DFT results

With r²SCAN, we obtain for Mg2Ni5Si4 (#69) an absorption of a small sphere in water (400 to 700 nm) of 18 μm²/μm³ and an absorption of a small sphere in water (700 to 1350 nm) of 6.0 μm²/μm³.
With r²SCAN, we obtain for Sr2Ag6ZnIn (C2/m) an absorption of a small sphere in water (400 to 700 nm) of 34 μm²/μm³ and an absorption of a small sphere in water (700 to 1350 nm) of 4.0 μm²/μm³.
With r²SCAN, we obtain for RhPd3Si2 (#26) an absorption of a small sphere in water (400 to 700 nm) of 14 μm²/μm³ and an absorption of a small sphere in water (700 to 1350 nm) of 5.0 μm²/μm³.
With r²SCAN, we obtain for Zr2Mo (#227) an absorption of a small sphere in water (400 to 700 nm) of 11 μm²/μm³ and an absorption of a small sphere in water (700 to 1350 nm) of 2.9 μm²/μm³.
With r²SCAN, we obtain for Sr3Pd4Si2 (C2/m) an absorption of a small sphere in water (400 to 700 nm) of 32 μm²/μm³ and an absorption of a small sphere in water (700 to 1350 nm) of 3.9 μm²/μm³.
With r2SCAN+rVV10, we obtain for TaMoSb (P4/nmm) an absorption of a small sphere in water (400 to 700 nm) of 10 μm²/μm³ and an absorption of a small sphere in water (700 to 1350 nm) of 3.7 μm²/μm³.
With r²SCAN, we obtain for Ca2ScRh5Si2 (#127) an absorption of a small sphere in water (400 to 700 nm) of 23 μm²/μm³ and an absorption of a small sphere in water (700 to 1350 nm) of 6.5 μm²/μm³.
With r²SCAN, we obtain for SrPtZnGe2 (#119) an absorption of a small sphere in water (400 to 700 nm) of 14 μm²/μm³ and an absorption of a small sphere in water (700 to 1350 nm) of 11 μm²/μm³.
With r²SCAN, we obtain for LiTl (#64) an absorption of a small sphere in water (400 to 700 nm) of 13 μm²/μm³ and an absorption of a small sphere in water (700 to 1350 nm) of 3.2 μm²/μm³.
With r²SCAN, we obtain for PdAuSe4 (#12) an absorption of a small sphere in water (400 to 700 nm) of 14 μm²/μm³ and an absorption of a small sphere in water (700 to 1350 nm) of 2.8 μm²/μm³.
Calculations on TiNiP (#11) with r²SCAN yield an absorption of a small sphere in water (400 to 700 nm) of 13 μm²/μm³ and an absorption of a small sphere in water (700 to 1350 nm) of 4.7 μm²/μm³.
Calculations on La6AgGa5 (#71) with r²SCAN yield an absorption of a small sphere in water (400 to 700 nm) of 17 μm²/μm³ and an absorption of a small sphere in water (700 to 1350 nm) of 4.1 μm²/μm³.
With r²SCAN, we obtain for Ru3AlGe2 (#123) an absorption of a small sphere in water (400 to 700 nm) of 11 μm²/μm³ and an absorption of a small sphere in water (700 to 1350 nm) of 12 μm²/μm³.
With r²SCAN, we obtain for Sc6PSe3S2 (#12) an absorption of a small sphere in water (400 to 700 nm) of 27 μm²/μm³ and an absorption of a small sphere in water (700 to 1350 nm) of 11 μm²/μm³.
With r²SCAN, we obtain for VW (#221) an absorption of a small sphere in water (400 to 700 nm) of 11 μm²/μm³ and an absorption of a small sphere in water (700 to 1350 nm) of 4.9 μm²/μm³.
Calculations on DyNiSn (#62) with r²SCAN yield an absorption of a small sphere in water (400 to 700 nm) of 16 μm²/μm³ and an absorption of a small sphere in water (700 to 1350 nm) of 6.9 μm²/μm³.